DFT results

Se substituting for As in FrK2As (space group Fm-3m) (1 in 8) was studied in PBEsol, where its calculated widest gap near the Fermi level equals 0.415 eV and its calculated gap between filled and empty levels equals 0.000 eV.
Within PBEsol, intermetallic Ti$_{2}$RuRh (space group Fm$\bar{3}$m, No. 225) is found to have a volume of 14.3 Å³/atom.
Within PBEsol, lutetium-site calcium in lutetium oxide (LuO$_{2}$) (space group C2/m, No. 12) (1-in-8 replacement) is found to have a substitution energy of 3.27 eV.
Within optB86b-vdW, neutral interstitial strontium in strontium ruthenium gallium oxide (Sr$_{4}$RuGaO$_{8}$) (space group Cmmm, No. 65) (28 atoms/cell) (remark: not the ground state) is found to have a net spin moment of the cell of 4 μB and a largest spin moment on one atom of 1.352 μB.
Cl substituting for F in Rb2NaTiF6 (space group Fm-3m) (1 in 24) was studied in WC, where its density of states within about 0.4 eV of the Fermi level equals 0.369 states/eV per atom, its spin polarisation near the Fermi level equals 99.15 %, its net spin moment of the cell equals 4 μB and its largest spin moment on one atom equals 0.910 μB.
Within HSE06+D3, ordered Al$_{0.75}$In$_{0.25}$Br$_{3}$ (space group C2, No. 5) is found to have a calculated band gap of 4.18 eV.
ordered Nb$_{2}$MoSi$_{0.5}$Ge$_{1.5}$ (space group Amm2, No. 38) was studied in r²SCAN, where its bulk modulus equals 201 GPa.
intermetallic CoAgAl (110) (space group I4mm, No. 107) (thickness t = 8.2 Å) was studied in EV93, where its work function equals 4.13 eV.
CuAl$_{2}$AsSe$_{2}$ (space group F222, No. 22) was studied in vdW-DF-C09, where its electron effective mass equals 0.14 m_e.
Within HSE06, the (001) surface of RuIr (space group Pmma) (14.1 Å film) is found to have a calculated band gap of 0.00 eV.
Within HSE06, intermetallic Pt$_{6}$AuCu$_{5}$ (001) (space group Immm, No. 71) (thickness t = 11.6 Å) is found to have a calculated band gap of 0.00 eV.
Within PBEsol, a (010) slab of magnesium copper oxide (MgCu$_{2}$O$_{3}$) (space group Pmmn, No. 59) (thickness t = 18.7 Å) is found to have a mean distance to the nearest neighbour of 1.952 Å, a distance between the film's outermost nuclei of 16.83 Å and a shortest distance between two atoms of 1.895 Å.
intermetallic V$_{4}$CoNi$_{4}$ (space group I4/mmm, No. 139) was studied in PBEsol, where its volume equals 11.3 Å³/atom.
Within HISS, the (11-20) surface of Ti2GaN (space group R3m) (5.9 Å film) is found to have a density of states within about 0.2 eV of the Fermi level of 0.395 states/eV per atom.
Within PBEsol, Ca$_{2}$PN$_{3}$ (001) (space group Cmce, No. 64) (thickness t = 11.2 Å) is found to have an ionization potential of 4.25 eV.
A neutral niobium vacancy defect in intermetallic LaNb$_{2}$Al$_{4}$ (space group I4/mmm, No. 139) (28 atoms/cell) was studied in r²SCAN+SOC, where its density of states within about 0.4 eV of the Fermi level equals 0.635 states/eV per atom.